Computed values

Q: What does rVV10 give for AlCaSiH (P3m1)?
A: The bulk modulus K is 54 GPa.